Pd8GaSn2 in P4/mmm by r2SCAN meta-GGA → total magnetic moment per atom 0.00 μ_B/atom